{"compound": "Zr(C2O4)(OH)2", "space_group": "C2/c", "method": "r2SCAN shifted to the HSE06 gap", "direct-transition absorption onset at α = 1 × 10⁴ cm⁻¹ [eV]": 5.37, "computed absorption edge offset above Eg [eV]": 0.30, "direct-transition absorption onset at α = 10 × 10⁴ cm⁻¹ [eV]": 5.71, "linear absorption coefficient (direct transitions, 589 nm) [per μm]": 0.00, "limiting efficiency of a 0.5-micrometre-thick solar cell based on the direct absorption spectrum [%]": 0.0}